First-principles data

cubic calcium fluoride (#225), Ptᵢ migration, path: the lowest for long-range travel, charge 0 by DFT (PBEsol) (remark: not checked against measurements) -> migration barrier 0.74 eV
diffusion of the pair of substitutional P and a vacancy on Si sites along the coincidence interface of tetragonal MoSi2(110) with Si-terminated 3C-SiC(111), commensurate 4:9 interface supercell, rotated 0.1°, SiC strained -2%/-2.3% by RPBE (remark: the same calculation in r2SCAN missed its lab check; an idealized interface) -> migration barrier (along [-111]) 1.62 eV, migration barrier (in the plane, perpendicular to [-111]) 1.62 eV, migration barrier in the easiest direction minus the bulk's 0.85 eV, migration barrier in the easiest direction minus the bulk's, plus the segregation energy 0.04 eV
tetragonal Ti₂CN (#141), Znᵢ migration, ordered phase of the alloy by optB86b-vdW on r2SCAN geometries (remark: not checked against measurements) -> migration barrier (along [100]) 1.41 eV, migration barrier (in all three dimensions) 1.65 eV, solution energy at the highest saddle (against bulk Zn) 9.38 eV
monoclinic Mo₃Al₈ (#12), interstitial Mo (Moᵢ), beta = 101° by DFT (PBEsol) (remark: the same calculation in r2SCAN missed its lab check on diffusion in compounds; its lowest form is Mo on Al's site plus Al interstitial; a lower path may exist) -> migration barrier (along a) 0.85 eV, activation energy of diffusion, formation plus migration (along a, stoichiometric crystal at 300 °C) 6.16 eV, saddle-point energy relative to the unreconstructed defect (along a) 0.58 eV, migration barrier (along b) 0.80 eV, activation energy of diffusion, formation plus migration (along b, stoichiometric crystal at 300 °C) 6.11 eV, saddle-point energy relative to the unreconstructed defect (along b) 0.53 eV
NbC (Fm-3m), Zr migration by the vacancy mechanism, on Nb's site, paired with a vacancy of Nb by PBEsol on r2SCAN geometries (remark: not checked against measurements; the ideal crystal is unstable in this method; activation energies built on it missed their lab check) -> migration barrier (in all three dimensions) 5.28 eV, top of the highest hop in which the guest moves (above the lowest guest-vacancy pair) 5.18 eV
OsAl (Pm-3m), La migration by the vacancy mechanism, on Al's site, paired with a vacancy of Al by RPBE on r2SCAN geometries (remark: not checked against measurements; an upper bound; activation energies built on it missed their lab check) -> migration barrier (in all three dimensions) 4.46 eV, top of the highest hop in which the guest moves (above the lowest guest-vacancy pair) 2.39 eV
tetragonal Al₃Ru₂ (#139), Cu diffusing by the vacancy mechanism, replacing ruthenium, with a ruthenium-site vacancy as its partner by RPBE on r2SCAN geometries (remark: not checked against measurements; an upper bound; activation energies built on it missed their lab check) -> migration barrier (within the (001) plane) 3.06 eV, upper bound on the migration barrier (in all three dimensions) 5.87 eV, top of the highest hop in which the guest moves (above the lowest guest-vacancy pair) 2.05 eV
hexagonal titanium silicon carbide (#194), Be diffusing by the vacancy mechanism, replacing silicon, with a silicon-site vacancy as its partner by PBEsol on r2SCAN geometries (remark: not checked against measurements; activation energies built on it missed their lab check) -> migration barrier (within the (001) plane) 0.86 eV, top of the highest hop in which the guest moves (above the lowest guest-vacancy pair) 0.74 eV
diffusion of the interstitial C along the coincidence interface of Si-terminated NiSi2(111) with Ta-terminated WC-type TaN(0001), commensurate 7:12 interface supercell, rotated 10.9°, TaN strained -1%/-1% by DFT (PBEsol) (remark: the same calculation in r2SCAN missed its lab check; an idealized interface) -> migration barrier (along [-101]) 1.21 eV, migration barrier (along [1-21]) 1.21 eV, migration barrier in the easiest direction minus the bulk's 0.71 eV, migration barrier in the easiest direction minus the bulk's, plus the segregation energy -1.92 eV
orthorhombic iridium monosilicide (#62), Nbᵢ migration, c > a > b by PBEsol on r2SCAN geometries (remark: not checked against measurements) -> migration barrier (along [010]) 1.64 eV, migration barrier (in all three dimensions) 2.17 eV, solution energy at the highest saddle (against bulk Nb) 4.06 eV, energy of the true interstitial above the lowest form, where it takes a host atom's site 0.97 eV, migration barrier as a true interstitial, never resting on a host atom's site 0.68 eV
transport of a substitutional Mn atom with an accompanying vacancy on the Ru sublattice along the Σ3 (112)[11̄0] symmetric tilt grain boundary of CsCl-prototype RuAl by DFT (r2SCAN) (remark: not checked against measurements; a path might leave an antisite behind) -> migration barrier (along [11-1]) 3.12 eV, migration barrier in the easiest direction minus the bulk's 0.09 eV, migration barrier in the easiest direction minus the bulk's, plus the segregation energy -0.32 eV
diffusion of the pair of substitutional As and a vacancy on Si sites along the coherent interface of C54 TiSi2(001) with O-terminated α-quartz SiO2(0001), lattice-matched with 1:1 surface cells at a relative rotation of 0.1°, SiO₂ lattice strained -2.9% and -3.4%, lattice parameters ordered a < b < c by DFT (PBEsol) (remark: the same calculation in r2SCAN missed its lab check; an idealized interface) -> migration barrier (along [110]) 1.68 eV, migration barrier (in the plane, perpendicular to [110]) 1.68 eV, migration barrier in the easiest direction minus the bulk's 0.91 eV, migration barrier in the easiest direction minus the bulk's, plus the segregation energy -1.66 eV